1. InGaZnO4 (amorphous, low density, 5.24 g/cm³), Zn atom (bonded to 4 O; 3.34 Å from the defect) at an O vacancy holding one H (charge +1; as H on metal; the missing O was bonded to 1 In, 2 Ga and 1 Zn; nearest metals Ga at 2.0 Å, Ga at 2.0 Å, Zn at 2.1 Å, In at 2.4 Å and Zn at 3.7 Å): LAK on r²SCAN geometries (remark: such values missed their lab check; a learned potential made the glass; the structure isn't a minimum in HSE06) QCC C_Q for Zn-67 -24.0 MHz